First-principles data

Compound, Case, Functional, Remark, Result
bare GaN(10-10) surface, "reaction AsH3(g) → AsH2* + H* (dissociative adsorption; AsH2 goes to the Ga atom and H to the N atom) at two bonded surface atoms (bare Ga and bare N), surface supercell of 1.32 nm²", transition-state theory on RPBE//r2SCAN+rVV10, r2SCAN+rVV10 missed its lab check on barriers; a higher saddle may lie on the way, "log10 r (r in s⁻¹ per free site), from the gas phase at 1 Torr and 700 °C 0.5; log10 r (r in s⁻¹ per free site), from the gas phase at 1 Torr and 900 °C 1.0; log10 r (r in s⁻¹ per free site), from the gas phase at 1 Torr and 1100 °C 1.4"
amorphous InGaZnO4, "O atom (bonded to 2 In and 1 Ga; to 2 In, 1 Ga and 1 Zn without the defect; 2.03 Å from the defect) at an O vacancy (charge +2; the missing O was bonded to 3 In and 1 Ga; nearest metals Ga at 2.2 Å, In at 2.2 Å, In at 2.3 Å, In at 2.6 Å and Ga at 3.4 Å)", r2SCAN, such values missed their lab check; a learned potential made the glass, ¹⁷O NMR quadrupolar coupling parameter C_Q 6.33 MHz; asymmetry ηQ of the quadrupole coupling tensor 0.38
the gas-phase reaction [Lu(OiPr)3]2 → 2 Lu(OiPr)3, -, r2SCAN-D4//PBE0-D3(BJ), not checked against measurements, dissociation enthalpy at 298 K 315.2 kJ mol⁻¹
the reaction Ni(acac)* → Ni* + acac* on Al/Ni-terminated NiAl(110) precovered with 12.8 Al per nm², "0.94 nm² cell, acac: acetylacetonate", r2SCAN+rVV10//rev-vdW-DF2, the same calculation in rev-vdW-DF2 missed its lab check on clean surfaces' barriers; it binds differently on the clean surface, "ETS(covered) − ETS(clean), both relative to the gas phase -2.51 eV"